Simulation summary

silicon, point defect Be(Si), global-minimum configuration found for each charge state by HSE06 (remark: the spin is unsure; a charge isn't stable at this strain) => formation energy relative to the unstrained crystal at +2% biaxial strain in the (001) plane, most stable orientation, defect charge 0 0 meV, ΔE_form (-1% strain, uniaxial stress ∥ [110], q = 0, most stable orientation) -55 meV
C (space group Fd-3m), B on C's site next to interstitial H, in its lowest form at each charge by HSE06 (remark: the pair may not be bound; a charge isn't stable at this strain) => E_f(ε) − E_f(0) for charge state q = -2 with EF at the VBM, biaxial strain ε = +2% in the (001) plane, most favorable orientation -1313 meV